Simulation summary

PBEsol gives hexagonal KNaS [P6<sub>3</sub>/mmc] an electron effective mass of 0.27 electron masses.
HISS predicts that GaAl3As3Sb [Amm2] has an electron effective mass of 0.12 electron masses.
PBEsol gives tetragonal CdCN<sub>2</sub> [I-42d] an electron effective mass of 0.83 electron masses.
r2SCAN gives NaPbSeI [R3m] an electron effective mass of 0.48 electron masses.
r2SCAN gives tetragonal LiAlSiSe<sub>4</sub> [I-4] an electron effective mass of 0.84 electron masses.
r2SCAN predicts that triclinic K<sub>3</sub>LuBrCl<sub>5</sub> [P1] has an electron effective mass of 0.47 electron masses.
BLYP gives rhombohedral BiAuTe<sub>2</sub> [R-3m] (remark: doubtful) an electron effective mass of 0.23 electron masses.
mBJ gives tetragonal InAl<sub>2</sub>PAs<sub>2</sub> [I-4m2] an electron effective mass of 0.18 electron masses.
r2SCAN+rVV10 gives monoclinic InGa<sub>2</sub>Te<sub>2</sub>Se [Cm] an electron effective mass of 0.21 electron masses.
r2SCAN gives rhombohedral In<sub>2</sub>Al<sub>3</sub>AsP<sub>4</sub> [R3m] an electron effective mass of 0.36 electron masses.
PBEsol gives tetragonal Ba<sub>2</sub>ScO<sub>3</sub>Cl [P4/nmm] an electron effective mass of 0.57 electron masses.
r2SCAN predicts that BeInAlTe3Se [P1] has an electron effective mass of 0.20 electron masses.